{"compound": "La4Ge2Sb", "space_group": "No. 122", "method": "r2SCAN", "lanthanum electric field gradient (Vzz) [×10²¹ V/m²]": -6.03, "ηQ(La)": 0.74, "magnitude of CQ(La) [MHz]": 30.0, "highest zero-field quadrupole resonance frequency of the La nuclei [MHz]": 6.06, "germanium electric field gradient (Vzz) [×10²¹ V/m²]": 4.59, "ηQ(Ge)": 0.80}
{"compound": "ZrTaGa", "space_group": "No. 46", "method": "r2SCAN", "zirconium electric field gradient (Vzz) [×10²¹ V/m²]": 3.80, "ηQ(Zr)": 0.86, "magnitude of CQ(Zr) [MHz]": 16.2, "highest zero-field quadrupole resonance frequency of the Zr nuclei [MHz]": 4.38, "tantalum electric field gradient (Vzz) [×10²¹ V/m²]": 11.8, "ηQ(Ta)": 0.77}
{"compound": "zinc selenate (ZnSeO4)", "space_group": "No. 62", "method": "r2SCAN", "zinc electric field gradient (Vzz) [×10²¹ V/m²]": 6.31, "ηQ(Zn)": 0.94, "magnitude of CQ(Zn) [MHz]": 18.6, "highest zero-field quadrupole resonance frequency of the Zn nuclei [MHz]": 4.97, "selenium electric field gradient (Vzz) [×10²¹ V/m²]": 1.80, "ηQ(Se)": 0.99}
{"compound": "Sc2Ru5SnB2", "space_group": "No. 127", "method": "r2SCAN", "boron electric field gradient (Vzz) [×10²¹ V/m²]": 0.20, "ηQ(B)": 0.59, "magnitude of CQ(B) [MHz]": 0.196, "highest zero-field quadrupole resonance frequency of the B nuclei [MHz]": 0.104}
{"compound": "Y2CoAl", "space_group": "No. 123", "method": "r2SCAN", "yttrium electric field gradient (Vzz) [×10²¹ V/m²]": 0.08, "ηQ(Y)": 0.00, "cobalt electric field gradient (Vzz) [×10²¹ V/m²]": 1.31, "ηQ(Co)": 0.00, "magnitude of CQ(Co) [MHz]": 13.3, "highest zero-field quadrupole resonance frequency of the Co nuclei [MHz]": 2.84}
{"compound": "CsLiN2H4S2O6", "space_group": "No. 2", "method": "r2SCAN", "cesium electric field gradient (Vzz) [×10²¹ V/m²]": -2.79, "ηQ(Cs)": 0.74, "magnitude of CQ(Cs) [MHz]": 0.232, "highest zero-field quadrupole resonance frequency of the Cs nuclei [MHz]": 0.047, "lithium electric field gradient (Vzz) [×10²¹ V/m²]": 0.055, "ηQ(Li)": 0.15}
{"compound": "Rb2Pd(NO2)2Cl2", "space_group": "No. 64", "method": "r2SCAN", "oxygen electric field gradient (Vzz) [×10²¹ V/m²]": -20.5, "ηQ(O)": 0.63, "magnitude of CQ(O) [MHz]": 12.7, "highest zero-field quadrupole resonance frequency of the O nuclei [MHz]": 3.57}
{"compound": "YCuGe3", "space_group": "No. 10", "method": "r2SCAN", "yttrium electric field gradient (Vzz) [×10²¹ V/m²]": 1.49, "ηQ(Y)": 0.25, "copper electric field gradient (Vzz) [×10²¹ V/m²]": 1.47, "ηQ(Cu)": 0.56, "magnitude of CQ(Cu) [MHz]": 7.81, "highest zero-field quadrupole resonance frequency of the Cu nuclei [MHz]": 4.11}
{"compound": "SrZn(SeO3)2", "space_group": "No. 14", "method": "r2SCAN", "strontium electric field gradient (Vzz) [×10²¹ V/m²]": -2.80, "ηQ(Sr)": 0.37, "magnitude of CQ(Sr) [MHz]": 20.6, "highest zero-field quadrupole resonance frequency of the Sr nuclei [MHz]": 3.40, "zinc electric field gradient (Vzz) [×10²¹ V/m²]": -4.21, "ηQ(Zn)": 0.94}
{"compound": "MgPdGa", "space_group": "No. 187", "method": "r2SCAN", "magnesium electric field gradient (Vzz) [×10²¹ V/m²]": 0.20, "ηQ(Mg)": 0.00, "magnitude of CQ(Mg) [MHz]": 0.967, "highest zero-field quadrupole resonance frequency of the Mg nuclei [MHz]": 0.290, "palladium electric field gradient (Vzz) [×10²¹ V/m²]": 1.59, "ηQ(Pd)": 0.00}
{"compound": "MnNiP4", "space_group": "No. 10", "method": "r2SCAN", "manganese electric field gradient (Vzz) [×10²¹ V/m²]": 9.58, "ηQ(Mn)": 0.79, "magnitude of CQ(Mn) [MHz]": 76.5, "highest zero-field quadrupole resonance frequency of the Mn nuclei [MHz]": 20.9, "nickel electric field gradient (Vzz) [×10²¹ V/m²]": -2.23, "ηQ(Ni)": 0.37}
{"compound": "CsTlWS4", "space_group": "No. 11", "method": "r2SCAN+rVV10", "tungsten electric field gradient (Vzz) [×10²¹ V/m²]": 3.95, "ηQ(W)": 0.71}
{"compound": "RbK2LiI4", "space_group": "No. 63", "method": "r2SCAN+rVV10", "rubidium electric field gradient (Vzz) [×10²¹ V/m²]": -0.71, "ηQ(Rb)": 0.62, "magnitude of CQ(Rb) [MHz]": 2.31, "highest zero-field quadrupole resonance frequency of the Rb nuclei [MHz]": 1.23, "potassium electric field gradient (Vzz) [×10²¹ V/m²]": 0.56, "ηQ(K)": 0.24}
{"compound": "HfCo4Al", "space_group": "No. 216", "method": "r2SCAN", "hafnium electric field gradient (Vzz) [×10²¹ V/m²]": 0.00, "cobalt electric field gradient (Vzz) [×10²¹ V/m²]": -4.88, "ηQ(Co)": 0.00, "magnitude of CQ(Co) [MHz]": 49.6, "highest zero-field quadrupole resonance frequency of the Co nuclei [MHz]": 10.6, "aluminum electric field gradient (Vzz) [×10²¹ V/m²]": 0.00}
{"compound": "Cs2TlNiOF5", "space_group": "I4mm", "method": "r2SCAN+U", "cesium electric field gradient (Vzz) [×10²¹ V/m²]": -4.88, "ηQ(Cs)": 0.04, "magnitude of CQ(Cs) [MHz]": 0.405, "highest zero-field quadrupole resonance frequency of the Cs nuclei [MHz]": 0.087, "thallium electric field gradient (Vzz) [×10²¹ V/m²]": -48.1, "ηQ(Tl)": 0.00}
{"compound": "Zr2Ti3Ni2", "space_group": "No. 12", "method": "r2SCAN", "zirconium electric field gradient (Vzz) [×10²¹ V/m²]": -7.02, "ηQ(Zr)": 0.46, "magnitude of CQ(Zr) [MHz]": 29.9, "highest zero-field quadrupole resonance frequency of the Zr nuclei [MHz]": 8.62, "nickel electric field gradient (Vzz) [×10²¹ V/m²]": 5.01, "ηQ(Ni)": 0.06}
{"compound": "Mg2HF3", "space_group": "No. 38", "method": "r2SCAN", "hydrogen electric field gradient (Vzz) [×10²¹ V/m²]": -0.53, "ηQ(H)": 0.69, "magnitude of CQ(H) [MHz]": 0.037, "highest zero-field quadrupole resonance frequency of the H nuclei [MHz]": 0.034}
{"compound": "MnSnRuO6", "space_group": "No. 102", "method": "r2SCAN+U", "ruthenium electric field gradient (Vzz) [×10²¹ V/m²]": 15.2, "ηQ(Ru)": 0.00, "magnitude of CQ(Ru) [MHz]": 170, "highest zero-field quadrupole resonance frequency of the Ru nuclei [MHz]": 50.9}
{"compound": "Rb4NaCe3S8", "space_group": "R-3m", "method": "r2SCAN+rVV10", "sodium electric field gradient (Vzz) [×10²¹ V/m²]": 0.38, "ηQ(Na)": 0.00, "magnitude of CQ(Na) [MHz]": 0.957, "highest zero-field quadrupole resonance frequency of the Na nuclei [MHz]": 0.479}
{"compound": "Ba2GaGeAs", "space_group": "No. 59", "method": "r2SCAN+rVV10", "barium electric field gradient (Vzz) [×10²¹ V/m²]": 2.11, "ηQ(Ba)": 0.72, "magnitude of CQ(Ba) [MHz]": 12.1, "highest zero-field quadrupole resonance frequency of the Ba nuclei [MHz]": 6.53, "gallium electric field gradient (Vzz) [×10²¹ V/m²]": 11.5, "ηQ(Ga)": 0.13}
{"compound": "Ir5Ga", "space_group": "No. 65", "method": "r2SCAN", "gallium electric field gradient (Vzz) [×10²¹ V/m²]": 0.88, "ηQ(Ga)": 0.63, "magnitude of CQ(Ga) [MHz]": 3.65, "highest zero-field quadrupole resonance frequency of the Ga nuclei [MHz]": 1.95}
{"compound": "usovite-type Ba2CaCuCr2F14", "method": "r2SCAN+U", "chromium electric field gradient (Vzz) [×10²¹ V/m²]": -2.13, "ηQ(Cr)": 0.78, "magnitude of CQ(Cr) [MHz]": 7.71, "highest zero-field quadrupole resonance frequency of the Cr nuclei [MHz]": 4.23}
{"compound": "TiTa2Se4S2", "space_group": "No. 156", "method": "r2SCAN+rVV10", "titanium electric field gradient (Vzz) [×10²¹ V/m²]": -4.91, "ηQ(Ti)": 0.00, "magnitude of CQ(Ti) [MHz]": 29.3, "highest zero-field quadrupole resonance frequency of the Ti nuclei [MHz]": 6.28}
{"compound": "Zr4MnPd", "space_group": "No. 124", "method": "r2SCAN", "zirconium electric field gradient (Vzz) [×10²¹ V/m²]": -6.22, "ηQ(Zr)": 0.72, "magnitude of CQ(Zr) [MHz]": 26.5, "highest zero-field quadrupole resonance frequency of the Zr nuclei [MHz]": 7.33, "manganese electric field gradient (Vzz) [×10²¹ V/m²]": -1.64, "ηQ(Mn)": 0.00}
{"compound": "Cs2CaSnCl6", "space_group": "No. 225", "method": "r2SCAN+rVV10", "cesium electric field gradient (Vzz) [×10²¹ V/m²]": 0.00, "calcium electric field gradient (Vzz) [×10²¹ V/m²]": 0.00, "tin electric field gradient (Vzz) [×10²¹ V/m²]": 0.00, "chlorine electric field gradient (Vzz) [×10²¹ V/m²]": 5.76, "ηQ(Cl)": 0.00, "magnitude of CQ(Cl) [MHz]": 11.4}
{"compound": "C2H6O2S", "space_group": "No. 63", "method": "r2SCAN+rVV10", "sulfur electric field gradient (Vzz) [×10²¹ V/m²]": -2.53, "ηQ(S)": 0.64, "magnitude of CQ(S) [MHz]": 4.24, "highest zero-field quadrupole resonance frequency of the S nuclei [MHz]": 2.26}
{"compound": "Tl2AgIrCl6", "space_group": "Fm-3m", "method": "r2SCAN+rVV10", "thallium electric field gradient (Vzz) [×10²¹ V/m²]": 0.00, "silver electric field gradient (Vzz) [×10²¹ V/m²]": 0.00, "iridium electric field gradient (Vzz) [×10²¹ V/m²]": 0.00, "chlorine electric field gradient (Vzz) [×10²¹ V/m²]": 20.8, "ηQ(Cl)": 0.00, "magnitude of CQ(Cl) [MHz]": 41.0}
{"compound": "Sr2Ag3Zn4In", "space_group": "No. 115", "method": "r2SCAN", "strontium electric field gradient (Vzz) [×10²¹ V/m²]": 1.79, "ηQ(Sr)": 0.30, "magnitude of CQ(Sr) [MHz]": 13.2, "highest zero-field quadrupole resonance frequency of the Sr nuclei [MHz]": 2.18, "indium electric field gradient (Vzz) [×10²¹ V/m²]": -6.11, "ηQ(In)": 0.00}
{"compound": "LaGeSi", "space_group": "I-4m2", "method": "r2SCAN", "germanium electric field gradient (Vzz) [×10²¹ V/m²]": -10.7, "ηQ(Ge)": 0.12, "magnitude of CQ(Ge) [MHz]": 50.7, "highest zero-field quadrupole resonance frequency of the Ge nuclei [MHz]": 8.43, "silicon electric field gradient (Vzz) [×10²¹ V/m²]": -3.23, "ηQ(Si)": 0.39}
{"compound": "HfTa2B6", "space_group": "No. 191", "method": "r2SCAN", "hafnium electric field gradient (Vzz) [×10²¹ V/m²]": 7.63, "ηQ(Hf)": 0.00, "magnitude of CQ(Hf) [MHz]": 622, "highest zero-field quadrupole resonance frequency of the Hf nuclei [MHz]": 133, "tantalum electric field gradient (Vzz) [×10²¹ V/m²]": 11.2, "ηQ(Ta)": 0.00}
{"compound": "CrVO4-type aluminum orthophosphate", "method": "r2SCAN", "aluminum electric field gradient (Vzz) [×10²¹ V/m²]": -3.67, "ηQ(Al)": 0.16, "magnitude of CQ(Al) [MHz]": 13.0, "highest zero-field quadrupole resonance frequency of the Al nuclei [MHz]": 3.89, "phosphorus electric field gradient (Vzz) [×10²¹ V/m²]": 1.47, "ηQ(P)": 0.94}
{"compound": "Rb5ErHfMo6O24", "space_group": "No. 167", "method": "r2SCAN", "hafnium electric field gradient (Vzz) [×10²¹ V/m²]": -1.85, "ηQ(Hf)": 0.00, "magnitude of CQ(Hf) [MHz]": 151, "highest zero-field quadrupole resonance frequency of the Hf nuclei [MHz]": 32.3, "molybdenum electric field gradient (Vzz) [×10²¹ V/m²]": 3.42, "ηQ(Mo)": 0.22}